Relaxed structures from a DFT study of interstitial C at the Si core of the 90° Shockley partial in SiC (F-43m)

They can include metastable forms and reference structures, such as a clean host or a free molecule. Learned potentials proposed many of the starting structures, and made any amorphous part.

The defect in the dipole's cell (C289Si288, charge -1, net moment 1 μB), relaxed in r2SCAN:
577
Lattice="15.0888 -15.1411 0.0158 16.9147 15.1411 -0.0209 0 0 12.3218" pbc="T T T"
Si 17.476 -12.294 0.021
C 12.055 -10.412 0.013
C 17.403 -10.405 0.018
Si 13.838 -9.776 0.012
Si 19.159 -9.758 0.029
C 8.44 -7.888 0.015
C 13.821 -7.881 0.008
C 19.14 -7.88 0.019
Si 15.606 -7.254 0.008
Si 20.907 -7.258 0.022
Si 10.237 -7.237 0.014
C 20.925 -5.383 0.014
C 10.262 -5.331 0.015
Si 22.697 -4.786 0.024
Si 6.595 -4.704 0.009
Si 12.077 -4.707 0.007
Si 17.428 -4.737 0.002
C 22.75 -2.9 0.021
C 27.844 -2.913 0.003
C 12.177 -2.817 0.006
Si 8.314 -2.164 0.011
C 27.271 2.159 0.003
C 5.889 2.252 0.004
Si 29.047 2.832 -0.007
Si 7.59 2.962 0.01
C 18.156 4.732 -0.005
C 23.549 4.678 0.024
C 7.582 4.81 0.004
C 12.878 4.779 0.002
Si 25.352 5.33 0.002
Si 9.349 5.402 0
Si 14.636 5.385 -0.002
Si 19.95 5.352 0
C 19.964 7.249 -0.002
C 9.34 7.254 0.003
C 14.639 7.262 0.002
Si 11.105 7.86 0.02
Si 16.401 7.891 -0.004
Si 21.753 7.883 0.004
C 11.08 9.722 0.046
C 16.361 9.778 -0.009
C 21.724 9.783 -0.008
Si 12.826 10.359 0.002
Si 18.126 10.409 -0.013
Si 23.545 2.755 0.06
Si 24.52 -2.322 0.167
C 25.055 -0.499 0.6
Si 8.857 0.547 1.191
C 26.588 -0.492 1.311
C 13.059 -12.934 1.544
Si 14.824 -12.298 1.55
C 16.491 -7.888 1.549
Si 12.926 -7.249 1.549
C 12.961 -5.352 1.546
C 18.29 -5.373 1.545
C 7.529 -5.327 1.545
Si 9.334 -4.653 1.534
Si 14.765 -4.728 1.541
C 20.146 -2.871 1.537
C 3.801 -2.835 1.543
C 14.877 -2.838 1.533
C 9.34 -2.735 1.52
Si 16.694 -2.205 1.528
Si 11.273 -2.122 1.524
C 22.169 -0.383 1.484
C 11.715 -0.258 1.493
C 16.957 -0.32 1.505
Si 13.49 0.342 1.512
Si 18.768 0.308 1.486
Si 30.184 0.313 1.503
C 3.285 2.215 1.543
C 13.658 2.234 1.532
C 18.966 2.197 1.52
C 8.478 2.338 1.512
Si 26.27 2.729 1.549
Si 20.796 2.801 1.527
Si 15.433 2.852 1.531
Si 10.231 2.963 1.537
C 15.501 4.741 1.537
C 20.846 4.703 1.538
C 26.244 4.667 1.538
C 10.229 4.813 1.543
Si 11.999 5.393 1.544
Si 17.277 5.367 1.536
C 22.66 7.239 1.546
C 17.288 7.258 1.536
Si 13.75 7.879 1.544
Si 19.066 7.884 1.537
C 13.713 9.756 1.545
C 19.029 9.778 1.53
Si 15.462 10.398 1.532
Si 20.809 10.413 1.533
C 15.371 12.284 1.518
Si 17.113 12.93 1.516
C 16.907 14.822 1.504
C 14.742 -10.407 1.551
C 20.049 -10.396 1.562
Si 11.13 -9.799 1.555
Si 16.512 -9.776 1.555
C 11.126 -7.882 1.556
C 21.78 -7.893 1.562
Si 18.263 -7.257 1.554
Si 23.546 -7.292 1.558
Si 7.537 -7.24 1.557
C 23.539 -5.444 1.561
Si 20.064 -4.756 1.55
Si 25.289 -4.835 1.624
Si 21.92 -2.274 1.551
Si 26.963 -2.327 1.551
Si 5.586 -2.189 1.556
C 5.325 -0.292 1.572
Si 3.504 0.324 1.553
Si 5.024 2.862 1.555
Si 22.652 5.323 1.563
Si 6.712 5.384 1.555
C 11.991 7.255 1.555
C 25.26 -2.992 1.712
C 24.385 2.106 1.652
Si 23.918 0.232 1.864
C 9.229 -0.224 2.758
C 19.548 -0.337 3.05
C 29.279 -0.335 3
Si 21.34 0.267 3.014
Si 27.403 0.266 2.957
Si 10.913 0.422 3.038
Si 14.464 12.918 3.05
C 15.726 -12.93 3.088
Si 17.482 -12.297 3.095
C 12.051 -10.42 3.09
C 17.402 -10.411 3.094
Si 13.835 -9.78 3.089
Si 19.161 -9.778 3.098
C 8.438 -7.886 3.097
C 13.821 -7.885 3.088
C 19.135 -7.9 3.093
Si 15.606 -7.256 3.087
Si 20.897 -7.282 3.096
Si 10.228 -7.217 3.093
C 15.641 -5.366 3.081
C 20.902 -5.422 3.09
C 10.241 -5.287 3.089
Si 22.666 -4.848 3.094
Si 6.611 -4.68 3.082
Si 12.065 -4.691 3.077
Si 17.427 -4.737 3.082
C 22.673 -3.021 3.087
C 27.846 -2.9 3.097
C 6.561 -2.793 3.07
C 12.151 -2.798 3.065
C 17.531 -2.849 3.073
Si 2.867 -2.211 3.082
Si 14.014 -2.182 3.065
Si 19.321 -2.225 3.073
Si 8.455 -2.014 3.12
C 2.64 -0.319 3.076
C 14.327 -0.304 3.05
Si 0.837 0.318 3.064
Si 16.117 0.323 3.052
Si 6.166 0.374 3.143
C 5.898 2.249 3.097
C 16.293 2.212 3.067
C 21.66 2.154 3.091
C 27.246 2.165 3.061
C 11.052 2.306 3.08
Si 18.089 2.838 3.065
Si 29.036 2.822 3.058
Si 7.632 2.873 3.107
Si 12.814 2.886 3.074
C 18.159 4.73 3.073
C 23.546 4.678 3.126
C 7.601 4.757 3.09
C 12.864 4.762 3.082
Si 19.953 5.349 3.078
Si 25.352 5.33 3.086
Si 9.348 5.401 3.085
Si 14.628 5.375 3.078
C 19.965 7.248 3.076
C 9.337 7.256 3.088
C 14.633 7.255 3.082
Si 11.107 7.851 3.103
Si 16.397 7.885 3.077
Si 21.756 7.885 3.082
C 11.088 9.704 3.128
C 16.357 9.772 3.073
C 21.731 9.786 3.073
Si 12.825 10.361 3.091
Si 18.12 10.403 3.069
C 18.022 12.292 3.059
Si 23.534 2.757 3.181
Si 24.354 -2.348 3.264
C 7.902 -0.236 3.56
C 23.844 -0.514 3.727
C 22.305 -0.504 4.4
C 26.735 -0.379 4.542
C 13.04 -12.938 4.618
Si 14.813 -12.301 4.623
C 14.736 -10.41 4.628
C 20.046 -10.395 4.64
Si 11.149 -9.775 4.631
Si 16.508 -9.778 4.629
C 11.136 -7.866 4.628
C 16.488 -7.891 4.627
C 21.781 -7.894 4.637
Si 18.26 -7.262 4.628
Si 23.547 -7.287 4.645
Si 7.541 -7.229 4.637
Si 12.93 -7.24 4.624
C 18.285 -5.381 4.623
C 23.542 -5.43 4.647
C 7.537 -5.305 4.63
C 12.961 -5.343 4.616
Si 20.058 -4.771 4.625
Si 14.766 -4.725 4.617
Si 9.343 -4.617 4.638
C 20.133 -2.896 4.617
C 3.798 -2.841 4.623
C 14.874 -2.835 4.608
Si 21.903 -2.33 4.608
Si 26.958 -2.271 4.628
Si 5.585 -2.187 4.606
Si 16.689 -2.204 4.61
Si 11.297 -2.125 4.609
C 5.267 -0.301 4.632
C 11.738 -0.272 4.555
C 16.933 -0.318 4.606
Si 3.471 0.321 4.618
Si 13.497 0.338 4.586
Si 18.739 0.313 4.594
Si 30.15 0.309 4.56
C 3.279 2.215 4.62
C 13.653 2.229 4.611
C 18.95 2.202 4.611
Si 20.776 2.816 4.616
Si 26.341 2.809 4.634
Si 5.019 2.864 4.63
Si 15.43 2.85 4.609
Si 10.216 2.956 4.624
C 15.498 4.738 4.617
C 20.839 4.715 4.623
C 26.28 4.712 4.621
C 10.228 4.806 4.621
Si 22.647 5.338 4.646
Si 6.712 5.379 4.625
Si 11.994 5.387 4.625
Si 17.275 5.363 4.615
C 11.99 7.249 4.639
C 17.286 7.254 4.617
C 22.661 7.251 4.628
Si 13.748 7.873 4.624
Si 19.065 7.88 4.616
C 13.714 9.746 4.625
C 19.027 9.773 4.611
Si 15.459 10.397 4.612
Si 20.806 10.409 4.609
C 15.364 12.285 4.596
Si 17.104 12.928 4.594
C 16.877 14.82 4.564
Si 25.298 -4.826 4.683
C 25.275 -2.973 4.736
C 9.372 -2.66 4.675
C 24.559 2.141 4.737
C 8.479 2.34 4.696
Si 24.989 0.259 4.948
Si 8.643 0.505 5.075
Si 21.513 0.258 6.042
Si 10.859 0.479 5.993
C 12.175 -2.807 6.144
Si 14.018 -2.192 6.147
Si 19.332 -2.224 6.147
C 2.595 -0.317 6.139
C 14.289 -0.31 6.143
C 19.635 -0.341 6.093
C 29.361 -0.338 6.119
Si 0.804 0.317 6.134
Si 16.089 0.322 6.143
Si 27.568 0.265 6.077
C 21.692 2.155 6.133
Si 18.08 2.84 6.149
Si 18.119 10.403 6.149
C 18.018 12.291 6.14
Si 14.468 12.908 6.138
C 15.712 -12.929 6.162
Si 17.466 -12.291 6.166
C 12.055 -10.412 6.171
C 17.399 -10.403 6.169
Si 13.838 -9.776 6.17
Si 19.156 -9.757 6.168
C 8.44 -7.881 6.178
C 13.822 -7.881 6.166
C 19.139 -7.88 6.167
Si 15.607 -7.254 6.166
Si 20.907 -7.262 6.173
Si 10.234 -7.226 6.168
C 15.641 -5.364 6.16
C 20.925 -5.386 6.169
C 10.257 -5.308 6.162
Si 22.697 -4.787 6.184
Si 6.595 -4.697 6.167
Si 12.077 -4.699 6.155
Si 17.428 -4.737 6.16
C 22.75 -2.901 6.182
C 27.842 -2.915 6.164
C 6.513 -2.809 6.167
C 17.534 -2.848 6.151
Si 2.862 -2.206 6.16
Si 8.3 -2.112 6.223
Si 6.012 0.341 6.201
C 5.877 2.245 6.184
C 16.28 2.211 6.151
C 27.27 2.159 6.162
C 11.057 2.326 6.156
Si 23.546 2.756 6.222
Si 29.047 2.832 6.151
Si 7.592 2.94 6.207
Si 12.814 2.888 6.154
C 18.154 4.731 6.157
C 23.55 4.68 6.187
C 7.579 4.794 6.181
C 12.862 4.76 6.163
Si 25.352 5.334 6.164
Si 9.346 5.389 6.168
Si 14.625 5.373 6.159
Si 19.949 5.351 6.161
C 9.339 7.245 6.169
C 19.963 7.248 6.159
C 14.631 7.253 6.164
Si 11.102 7.854 6.183
Si 16.395 7.884 6.157
Si 21.753 7.883 6.164
C 11.078 9.717 6.208
C 16.355 9.771 6.153
C 21.724 9.783 6.155
Si 12.824 10.356 6.164
Si 24.52 -2.323 6.327
C 7.765 -0.279 6.483
C 25.056 -0.499 6.761
C 26.591 -0.492 7.472
C 22.171 -0.383 7.645
C 11.569 -0.265 7.611
Si 18.762 0.307 7.649
C 13.056 -12.934 7.703
Si 14.819 -12.297 7.707
C 14.741 -10.406 7.709
C 20.028 -10.366 7.709
Si 11.132 -9.798 7.713
Si 16.511 -9.775 7.711
C 11.127 -7.881 7.71
C 16.492 -7.887 7.708
C 21.773 -7.877 7.718
Si 18.263 -7.257 7.709
Si 23.544 -7.289 7.718
Si 7.542 -7.231 7.719
Si 12.927 -7.248 7.707
C 18.29 -5.374 7.703
C 23.539 -5.441 7.721
C 7.543 -5.303 7.708
C 12.96 -5.348 7.7
Si 20.064 -4.757 7.707
Si 9.358 -4.659 7.697
Si 14.767 -4.729 7.7
C 20.146 -2.872 7.696
C 3.798 -2.835 7.712
C 14.874 -2.838 7.692
C 9.394 -2.739 7.685
Si 21.921 -2.273 7.711
Si 26.963 -2.327 7.712
Si 16.691 -2.208 7.689
Si 5.567 -2.145 7.708
Si 11.284 -2.148 7.662
C 5.137 -0.282 7.698
C 16.943 -0.322 7.669
Si 3.398 0.33 7.691
Si 13.421 0.341 7.656
Si 30.177 0.312 7.664
C 3.248 2.226 7.694
C 13.635 2.222 7.691
C 18.963 2.196 7.682
Si 26.272 2.729 7.71
Si 15.419 2.845 7.691
Si 20.796 2.802 7.689
Si 4.974 2.907 7.696
Si 10.191 2.9 7.712
C 15.491 4.734 7.698
C 20.847 4.707 7.699
C 26.245 4.667 7.698
C 10.214 4.769 7.709
Si 22.654 5.327 7.725
Si 6.695 5.408 7.708
Si 11.982 5.369 7.706
Si 17.272 5.364 7.696
C 11.984 7.238 7.718
C 22.665 7.248 7.708
C 17.286 7.254 7.698
Si 13.743 7.869 7.706
Si 19.066 7.885 7.697
C 13.709 9.748 7.707
C 19.03 9.777 7.692
Si 15.458 10.393 7.694
Si 20.81 10.419 7.692
C 15.366 12.28 7.68
Si 17.106 12.928 7.678
C 16.893 14.822 7.667
Si 25.288 -4.836 7.785
C 24.386 2.107 7.813
C 8.43 2.332 7.766
C 25.261 -2.992 7.873
Si 23.919 0.233 8.025
Si 8.076 0.527 8.101
Si 27.404 0.267 9.12
C 12.053 -10.42 9.25
Si 13.837 -9.78 9.25
C 13.822 -7.884 9.248
Si 15.607 -7.257 9.248
C 15.641 -5.367 9.242
C 10.252 -5.307 9.249
Si 12.072 -4.698 9.238
Si 17.428 -4.74 9.243
Si 6.648 -4.639 9.248
C 22.674 -3.018 9.247
C 17.531 -2.852 9.233
C 12.153 -2.798 9.224
C 6.637 -2.668 9.24
Si 2.859 -2.201 9.244
Si 14.009 -2.189 9.227
Si 19.321 -2.227 9.233
C 2.603 -0.31 9.247
C 14.267 -0.305 9.202
C 19.547 -0.339 9.208
C 29.281 -0.334 9.166
Si 0.816 0.321 9.233
Si 16.089 0.323 9.207
Si 21.34 0.267 9.174
Si 10.872 0.354 9.222
Si 5.992 0.509 9.157
C 11.023 2.241 9.244
C 16.285 2.211 9.224
C 27.247 2.165 9.222
Si 18.086 2.838 9.225
Si 29.037 2.822 9.219
Si 12.793 2.856 9.238
C 12.848 4.738 9.245
C 18.159 4.733 9.233
Si 25.353 5.328 9.246
Si 9.343 5.405 9.243
Si 14.618 5.363 9.24
Si 19.956 5.355 9.238
C 14.627 7.245 9.243
C 9.337 7.259 9.246
C 19.975 7.261 9.237
Si 16.394 7.881 9.238
Si 21.769 7.903 9.243
C 16.355 9.769 9.234
C 21.757 9.825 9.233
Si 18.12 10.404 9.23
C 18.018 12.292 9.221
Si 14.463 12.918 9.212
C 15.714 -12.927 9.251
Si 17.465 -12.288 9.256
C 17.396 -10.404 9.256
Si 19.151 -9.762 9.26
C 8.441 -7.887 9.256
C 19.132 -7.89 9.254
Si 20.893 -7.27 9.256
Si 10.235 -7.229 9.253
C 20.9 -5.414 9.25
Si 22.666 -4.844 9.254
C 27.846 -2.901 9.259
Si 8.595 -2.115 9.274
C 9.12 -0.295 9.347
C 21.66 2.154 9.251
C 5.812 2.365 9.252
Si 23.534 2.757 9.342
Si 7.562 2.982 9.275
C 23.547 4.679 9.286
C 7.574 4.827 9.258
Si 11.106 7.85 9.263
C 11.088 9.703 9.288
Si 12.824 10.36 9.252
Si 24.354 -2.346 9.424
C 23.844 -0.513 9.887
C 22.305 -0.503 10.56
C 26.735 -0.378 10.705
C 5.295 -0.258 10.744
Si 18.735 0.312 10.749
Si 30.154 0.311 10.73
C 16.883 14.823 10.742
C 13.042 -12.936 10.783
Si 14.814 -12.3 10.79
C 14.737 -10.409 10.793
C 20.034 -10.363 10.814
Si 11.151 -9.778 10.793
Si 16.509 -9.777 10.797
C 11.138 -7.873 10.791
C 16.489 -7.89 10.792
C 21.775 -7.867 10.802
Si 18.26 -7.261 10.795
Si 23.546 -7.278 10.805
Si 7.542 -7.234 10.796
Si 12.931 -7.242 10.787
C 18.286 -5.381 10.787
C 23.542 -5.424 10.806
C 7.545 -5.305 10.791
C 12.962 -5.344 10.781
Si 20.058 -4.77 10.789
Si 25.299 -4.823 10.843
Si 9.364 -4.669 10.811
Si 14.766 -4.726 10.78
C 20.133 -2.896 10.778
C 3.816 -2.821 10.776
C 14.871 -2.835 10.77
C 9.406 -2.749 10.841
Si 21.903 -2.329 10.769
Si 26.958 -2.27 10.789
Si 11.322 -2.152 10.801
Si 16.687 -2.205 10.77
Si 5.598 -2.144 10.767
C 11.7 -0.291 10.769
C 16.925 -0.318 10.755
Si 3.476 0.338 10.766
Si 13.477 0.33 10.771
C 3.262 2.227 10.784
C 13.654 2.223 10.772
C 18.949 2.202 10.768
C 8.442 2.358 10.799
Si 15.431 2.848 10.768
Si 20.775 2.816 10.775
Si 26.342 2.808 10.795
Si 4.984 2.907 10.804
Si 10.212 2.943 10.778
C 15.498 4.738 10.777
C 20.84 4.717 10.783
C 26.281 4.71 10.781
C 10.222 4.8 10.776
Si 22.647 5.338 10.806
Si 6.696 5.418 10.796
Si 11.992 5.384 10.787
Si 17.277 5.365 10.775
C 11.989 7.247 10.799
C 17.29 7.257 10.776
C 22.662 7.255 10.788
Si 13.748 7.872 10.785
Si 19.07 7.887 10.777
C 13.714 9.746 10.785
C 19.036 9.783 10.769
Si 15.46 10.398 10.772
Si 20.817 10.426 10.77
C 15.365 12.287 10.758
Si 17.106 12.931 10.757
C 25.276 -2.971 10.897
Si 8.754 0.541 10.947
C 24.56 2.141 10.897
Si 24.989 0.259 11.109
Si 21.512 0.257 12.201
Si 27.568 0.265 12.24
C 15.721 -12.929 12.331
C 15.64 -5.364 12.323
C 6.515 -2.815 12.316
C 17.534 -2.847 12.312
Si 2.878 -2.202 12.321
Si 14.019 -2.191 12.316
Si 19.332 -2.223 12.308
C 2.659 -0.31 12.32
C 7.805 -0.305 12.27
C 14.314 -0.31 12.301
C 19.633 -0.34 12.25
C 29.361 -0.337 12.284
Si 0.836 0.32 12.308
Si 16.1 0.323 12.3
Si 6.075 0.358 12.318
Si 10.912 0.541 12.284
C 16.287 2.213 12.31
C 21.691 2.155 12.292
C 11.097 2.386 12.31
Si 18.083 2.841 12.309
Si 12.843 2.913 12.314
C 18.029 12.3 12.297
Si 14.47 12.91 12.3
